| formula | space group | method | result |
|---|---|---|---|
| orthorhombic B6Mo5 | Cmmm, No. 65 | LDA (VWN) | D(E) averaged from about 0.4 eV below to about 0.4 eV above EF 0.399 states/eV per atom |
| tetragonal Al2AsSb | P4/mmm, No. 123 | DFT-r2SCAN | theoretical band gap 0.00 eV |